Calculated properties

According to r2SCAN meta-GGA, orthorhombic barium hydroxide chloride [Pnma, orthorhombic] has an electron Frohlich coupling of 3.70, an electron polaron binding of 135 meV, an electron polaron mass of 1.3 m_e and a mean longitudinal polar phonon of 34 meV. According to r2SCAN meta-GGA, monoclinic lutetium orthoniobate [P2/c, monoclinic] has an electron Frohlich coupling of 3.66, an electron polaron binding of 273 meV, an electron polaron mass of 6.3 m_e, a hole Frohlich coupling of 3.28, a hole polaron binding of 244 meV and a hole polaron mass of 4.6 m_e. According to r2SCAN meta-GGA, hexagonal N3 Y1 Zn3 [P63/mmc, hexagonal] has an electron Frohlich coupling of 0.515, an electron polaron binding of 34 meV, an electron polaron mass of 0.18 m_e and a mean longitudinal polar phonon of 66 meV. At the r2SCAN+rVV10 and r2SCAN level, SrSe3 [P-421m] shows an electron Frohlich coupling of 1.51, an electron polaron binding of 28 meV, an electron polaron mass of 0.94 m_e, a hole Frohlich coupling of 2.06, a hole polaron binding of 38 meV and a hole polaron mass of 2.0 m_e. According to r2SCAN meta-GGA, monoclinic B1 Ba1 Li1 O3 [P21/c, monoclinic] has an electron Frohlich coupling of 3.87, an electron polaron binding of 207 meV, an electron polaron mass of 2.2 m_e, a hole Frohlich coupling of 8.42 and a mean longitudinal polar phonon of 51 meV. According to r2SCAN meta-GGA, RbAuF4 [I4/mcm] has an electron Frohlich coupling of 11.8 and a mean longitudinal polar phonon of 21 meV. At the r2SCAN meta-GGA level, rhombohedral I6 O18 Rb2 Zr1 [R-3, rhombohedral] shows an electron Frohlich coupling of 7.06, a hole Frohlich coupling of 7.09 and a mean longitudinal polar phonon of 40 meV. According to r2SCAN meta-GGA, tetragonal lithium calcium orthosilicate [I-42m, tetragonal] has an electron Frohlich coupling of 2.36, an electron polaron binding of 176 meV, an electron polaron mass of 0.82 m_e, a hole Frohlich coupling of 5.30, a hole polaron binding of 416 meV and a hole polaron mass of 12 m_e. According to r2SCAN meta-GGA, Ca3WO6 [R-3] has an electron Frohlich coupling of 3.68, an electron polaron binding of 298 meV, an electron polaron mass of 4.6 m_e and a mean longitudinal polar phonon of 77 meV. At the r2SCAN meta-GGA level, cotunnite hafnium dioxide shows an electron Frohlich coupling of 2.08, an electron polaron binding of 152 meV, an electron polaron mass of 1.4 m_e, a hole Frohlich coupling of 3.03, a hole polaron binding of 224 meV and a mean longitudinal polar phonon of 71 meV. According to r2SCAN meta-GGA, tetragonal Ag1 La1 O1 Se1 [P4/nmm, tetragonal] has an electron Frohlich coupling of 1.17, an electron polaron binding of 40 meV, an electron polaron mass of 0.37 m_e, a hole Frohlich coupling of 1.85, a hole polaron binding of 64 meV and a hole polaron mass of 1.0 m_e. At the r2SCAN meta-GGA level, monoclinic Al1 Cd1 Cu1 S3 [Cm, monoclinic] shows an electron Frohlich coupling of 0.466, an electron polaron binding of 18 meV, an electron polaron mass of 0.23 m_e, a hole Frohlich coupling of 1.34, a hole polaron binding of 52 meV and a mean longitudinal polar phonon of 38 meV.